Within HSE06, a neutral Bi monovacancy in rhombohedral Ge₂BiGaTe₅ (R3m, rhombohedral) (36-site supercell) (remark: doubtful) is found to have a density of states within about 0.4 eV of the Fermi level of 0.371 states/eV per atom.

Within r²SCAN, Ta replacing W in cubic Mn₂WSi (Fm3̄m, cubic) (substitution level 1/8) is found to have a density of states within about 0.4 eV of the Fermi level of 0.518 states/eV per atom.

trigonal Sn₂GeSi₉ (P3m1, trigonal) was studied in LAK, where its density of states within about 0.4 eV of the Fermi level equals 0.064 states/eV per atom.

A neutral N monovacancy (next to 3 Nb and 3 W) in trigonal WNbTiN₃ (P3m1, trigonal) (24-site supercell) was studied in LAK, where its density of states within about 0.4 eV of the Fermi level equals 0.463 states/eV per atom.